First-principles data

PBEsol+DMFT predicts that tetragonal Sn4CoFe (space group I422, No. 97) has a computed band gap of 0.00 eV.
hybrid DFT (HSE06) gives tetragonal Au4HfMg3 (space group P4/mmm, No. 123) a computed band gap of 0.00 eV.
MS-B86bl gives VPt8 (space group I4/mmm) a computed band gap of 0.00 eV.
N12 predicts that trigonal Sn2Au2LaBa (space group P-3m1, No. 164) has a computed band gap of 0.00 eV.
hybrid DFT (HSE06) gives a (10-10)-oriented hexagonal Ag6La2Ca surface (space group P6/mmm, No. 191) (21.4 Å film) a computed band gap of 0.00 eV.
HSEsol+SOC gives an ultrathin sheet of rhombohedral tin monoarsenide (space group R3m, No. 160) (2 layers) a computed band gap of 0.89 eV.
hybrid DFT (HSE06) predicts that trigonal Al2DySi2 (space group P-3m1, No. 164) (remark: not the ground state) has a computed band gap of 0.00 eV.
SCAN0 gives monoclinic CuRbO2 (space group P21/m, No. 11) a computed band gap of 4.09 eV.
hybrid DFT (HSE06) gives a (10-10)-oriented hexagonal Pd6Ge2As surface (space group P-62m, No. 189) (5.9 Å film) a computed band gap of 0.00 eV.
sX-LDA gives a (010) film of SrTa2O6 (about 8 Å thick (on the ordered crystal's own axes)) a computed band gap of 4.96 eV.
hybrid DFT (HSE06) gives a (010)-oriented monoclinic Sn2PbCs2Te4 surface (space group C2/m, No. 12) (6.6 Å film) a computed band gap of 1.55 eV.
hybrid DFT (HSE06) predicts that orthorhombic Zn3Sr2O5 (space group Immm, No. 71) has a computed band gap of 2.01 eV.
hybrid DFT (HSE06) predicts that a (100)-oriented orthorhombic Au4Pd3Y surface (space group Immm, No. 71) (4.0 Å film) has a computed band gap of 0.00 eV.
HISS gives a (0001)-oriented trigonal Bi2Ti6N surface (space group P-3m1, No. 164) (4.8 Å film) a computed band gap of 0.00 eV.
HSE06+D3(BJ) gives monoclinic Sb2AsSe2 (space group C2/m, No. 12) a computed band gap of 0.28 eV.
HISS gives a (11-20)-oriented hexagonal Cu2NiCo surface (space group P-6m2, No. 187) (7.4 Å film) a computed band gap of 0.00 eV.
HSE12 gives a (010)-oriented monoclinic Cd2BaCs2Te4 surface (space group C2/m, No. 12) (9.4 Å film) a computed band gap of 2.01 eV.
hybrid DFT (HSE06) gives a (11-20)-oriented trigonal Al2GaBP4 surface (space group P3m1, No. 156) (9.2 Å film) a computed band gap of 1.86 eV.
r2SCAN+rVV10 gives the (110) surface of VCo4Al5 (space group P4/mmm) (4.0 Å film) a computed band gap of 0.00 eV.
DFT (r2SCAN) gives tetragonal NiIrSrSb2 (space group P4/nmm, No. 129) a computed band gap of 0.00 eV.
hybrid DFT (HSE06) predicts that the (11-20) surface of ScSnO2 (space group R-3m) (8.0 Å film) has a computed band gap of 0.00 eV.
OFR2 predicts that a (11-20)-oriented hexagonal Sn2Ta surface (space group P6222, No. 180) (11.6 Å film) has a computed band gap of 0.00 eV.
hybrid DFT (HSE06) predicts that orthorhombic Al6CoRu5 (space group Cmmm, No. 65) has a computed band gap of 0.00 eV.
hybrid DFT (HSE06) gives a (110)-oriented tetragonal AlMg2Ca3 surface (space group P4/mmm, No. 123) (8.1 Å film) a computed band gap of 0.00 eV.